rhombohedral NpIn3Na4S8 (R-3m, rhombohedral); r²SCAN; shortest In–S distance: 2.66 Å; shortest Np–S distance: 2.79 Å; shortest Na–S distance: 2.81 Å
orthorhombic SnBa3As3 (Pnma, orthorhombic); r2SCAN+rVV10; shortest Sn–As distance: 2.69 Å; shortest Ba–As distance: 3.20 Å
GdAcO3 (Pnma); r²SCAN; shortest Gd–O distance: 2.29 Å; shortest Ac–O distance: 2.47 Å
monoclinic In5Zn3La4 (Pm, monoclinic); r²SCAN; shortest Zn–In distance: 2.80 Å; d_NN(In–In): 2.92 Å; shortest La–Zn distance: 3.16 Å
tetragonal AgScY2C (P4/mmm, tetragonal); r²SCAN; shortest Sc–C distance: 2.22 Å; shortest Y–C distance: 2.47 Å; shortest Y–Ag distance: 3.32 Å
tetragonal In2ScSr (P4/mmm, tetragonal); r²SCAN; shortest Sc–In distance: 3.10 Å; shortest Sr–In distance: 3.49 Å
monoclinic LiCm(CN2)2 (P21/m, monoclinic); r²SCAN; shortest C–N distance: 1.21 Å; shortest Li–N distance: 2.05 Å; nearest-neighbour distance d(Cm–N): 2.50 Å
tetragonal Ga2Ca5Ge (I4/mcm, tetragonal); r²SCAN; d_NN(Ga–Ga): 2.45 Å; shortest Ca–Ga distance: 3.14 Å; shortest Ca–Ge distance: 3.28 Å
CoIr2Ga4 (R-3m); r²SCAN; shortest Ir–Ga distance: 2.50 Å; shortest Co–Ga distance: 2.60 Å
tetragonal CoK3Br5 (I4/mcm, tetragonal); r2SCAN+U+rVV10; shortest Co–Br distance: 2.40 Å; shortest K–Br distance: 3.22 Å
cubic AlZnAgSc (F-43m, cubic); r²SCAN; shortest Ag–Al distance: 2.80 Å; shortest Sc–Zn distance: 2.80 Å
monoclinic W2AcKO8 (C2/m, monoclinic); r²SCAN; shortest W–O distance: 1.77 Å; shortest Ac–O distance: 2.55 Å; shortest K–O distance: 2.61 Å